Computed values

Within rMS-RPBEl, the neutral tantalum vacancy (site 4 of 5) in Zr₃Ta₅C₈ (space group Cm, #8) (cell size N_atoms = 48) is found to have a density of states N(E) averaged over approximately EF ± 0.4 eV of 0.258 states/eV per atom.
a (100)-oriented Y₃Ge₂ surface (space group P4/mbm, #127) (t_film = 7.5 Å) was studied in hybrid DFT (HSE06), where its vacuum work function equals 2.98 eV.
half-Heusler ThRhSb was studied in DFT (r2SCAN), where its cell volume per atom equals 25.1 Å3/atom.
Within hybrid DFT (HSE06), bismuth on the tin site in BaAu₂SnS₄ (space group C222₁, #20) (1 out of 4) is found to have a computed largest energy gap near the Fermi level of 1.407 eV and a computed energy gap between occupied and unoccupied states of 0.000 eV.